Simulation summary

Compound  Case  Method  Remark  Result
OH⁻ formation via Al atom loss upon electron attachment to gas-phase Al(OH)  -  r2SCAN-D4//ωB97X-D3(BJ)  not checked against measurements  thermochemical threshold at 0 K 3.84 eV
GeS$_2$ in non-crystalline form  reaction S-S + HF → S-F + H-S of one molecule with one S-S bond, min. found across such bonds  r2SCAN on r2SCAN+rVV10 geometries  barely checked against measurements; a learned potential made the glass; probably about 0.2 eV too low, to judge by coupled cluster on molecules  barrier height ΔE‡ relative to the infinitely separated molecule and glass 1.96 eV